Calculated properties

We ran DFT-r2SCAN on CoSbS (P213) (remark: signs depend on the cell's orientation) and found that its electrons' part of the Pockels coefficient (r41) is 0.53 pm/V. We ran DFT-r2SCAN on Ag3SiF7 (Cm) (remark: signs depend on the cell's orientation) and found that its electrons' part of the Pockels coefficient (r31) is 1.33 pm/V, its electrons' part of the Pockels coefficient (r11) is 0.54 pm/V, its electrons' part of the Pockels coefficient (r21) is -0.50 pm/V, its electrons' part of the Pockels coefficient (r23) is 0.10 pm/V, its electrons' part of the Pockels coefficient (r51) is -0.11 pm/V and its electrons' part of the Pockels coefficient (r53) is 1.40 pm/V. We ran DFT-r2SCAN on IrNb3(PO4)6 (R3) (remark: signs depend on the cell's orientation) and found that its electrons' part of the Pockels coefficient (r33) is 6.65 pm/V, its electrons' part of the Pockels coefficient (r22) is -4.85 pm/V, its electrons' part of the Pockels coefficient (r51) is -3.90 pm/V, its electrons' part of the Pockels coefficient (r13) is -3.77 pm/V, its electrons' part of the Pockels coefficient (r11) is 0.59 pm/V and its electrons' part of the Pockels coefficient (r41) is 0.00 pm/V. When Sc3GaO6 (Cmc21) is calculated with DFT-r2SCAN (remark: signs depend on the cell's orientation), the electrons' part of the Pockels coefficient (r33) is 0.57 pm/V, the electrons' part of the Pockels coefficient (r23) is -0.26 pm/V, the electrons' part of the Pockels coefficient (r13) is -0.35 pm/V, the electrons' part of the Pockels coefficient (r51) is -0.34 pm/V and the electrons' part of the Pockels coefficient (r42) is -0.25 pm/V. We ran r2SCAN and r2SCAN+rVV10 on Sr4GeTe5 (I4) (remark: signs depend on the cell's orientation) and found that its electrons' part of the Pockels coefficient (r51) is -1.10 pm/V, its electrons' part of the Pockels coefficient (r33) is -3.37 pm/V, its electrons' part of the Pockels coefficient (r13) is -0.99 pm/V and its electrons' part of the Pockels coefficient (r41) is 0.00 pm/V. When MoO3 (Pc) is calculated with r2SCAN and r2SCAN+rVV10 (remark: signs depend on the cell's orientation), the electrons' part of the Pockels coefficient (r42) is 2.24 pm/V, the electrons' part of the Pockels coefficient (r62) is -2.93 pm/V, the electrons' part of the Pockels coefficient (r33) is 2.46 pm/V, the electrons' part of the Pockels coefficient (r53) is -3.03 pm/V, the electrons' part of the Pockels coefficient (r23) is 2.37 pm/V and the electrons' part of the Pockels coefficient (r13) is 1.75 pm/V. We ran DFT-r2SCAN on Y2TeO6 (P212121) (remark: signs depend on the cell's orientation) and found that its electrons' part of the Pockels coefficient (r63) is -0.01 pm/V, its electrons' part of the Pockels coefficient (r52) is -0.01 pm/V and its electrons' part of the Pockels coefficient (r41) is -0.01 pm/V. We ran DFT-r2SCAN on Ba3SrN2F2 (Cm) (remark: signs depend on the cell's orientation) and found that its electrons' part of the Pockels coefficient (r42) is 1.86 pm/V, its electrons' part of the Pockels coefficient (r33) is -3.16 pm/V, its electrons' part of the Pockels coefficient (r23) is 1.91 pm/V, its electrons' part of the Pockels coefficient (r21) is -1.08 pm/V, its electrons' part of the Pockels coefficient (r62) is -1.27 pm/V and its electrons' part of the Pockels coefficient (r53) is -1.62 pm/V.